tetragonal Li5 P1 S1 [P4/mmm]
functional: r2SCAN0
theoretical minimum vertical band gap: 3.798 eV

monoclinic Ca4 Se1 Sr2 Te5 [C2/m], under uniaxial strain of +2% in the [010] direction, other dimensions fixed
functional: DFT (PBEsol)
theoretical minimum vertical band gap: 2.060 eV